First-principles data

compound  system  method  remark  band centre of the majority-spin W d states in the conduction band above the VBM [eV]  bottom of the majority-spin W d level in the conduction band, above the valence band edge [eV]  top of the spin-majority W d-derived band in the CB, measured from the VBM [eV]  occupation of the majority-spin W d level in the conduction band [%]  localization on W of the majority-spin W d level in the CB [%]
InGaZnO4 (R3m) with W on 6.25% of the Ga sites (7.7×10²⁰ cm⁻³)  crystal with Ga and Zn in separate layers, periodic array of neutral dopants, at the undoped r2SCAN lattice, site symmetry 3m, no spin-orbit coupling  TASK on r²SCAN geometries  not checked against measurements; another form is close in energy, and other methods may prefer it  3.98  3.94  4.02  0.0  65